Simulation summary

With GGA-PBEsol, we obtain for neutral platinum on the palladium site (PtPd) (next to 2 Ag, 8 Pd and 2 Pt) in Pt-Pd-Ag compound PtPd6Ag (P4/mmm) (supercell size: 32 atoms, reference: pure elements) an E_f of -0.04 eV.